compound	symmetry	case	method	remark	quadrupole coupling eQVzz/h of ¹¹B [MHz]	field-gradient asymmetry η	net spin on the atom (in its Voronoi cell) [electrons]	net p spin on the atom (in its PAW sphere) [electrons]
h-BN	P63/mmc	C on B's site next to a vacancy of N, at the measured lattice, charge -1, spin 1/2, about C1 symmetry, nucleus: B with 3 N at 1.46 to 1.56 Å, 3.03 Å from the atom with the most spin	HSE06	this charge is never the stable one	3.22	0.25	0.019	0.008